Compound; Symmetry; Method; Net moment [μB per atom]
SbICl2F6; P2/c; r2SCAN+D4; 0.00
Mg5N2S2; P-3m1; r2SCAN; 0.00